DFT results

compound; symmetry; method; remark; largest atomic magnetic moment [Bohr magnetons]; magnetic polarization J [T]; absolute DOS spin polarization at EF [%]; energy of the lowest non-ferromagnetic order relative to the ferromagnetic state [meV per magnetic atom]
LaMnHfO₅; No. 9; r2SCAN+U; the magnetic order is undecided; 3.59; 0.48; 100; 0.0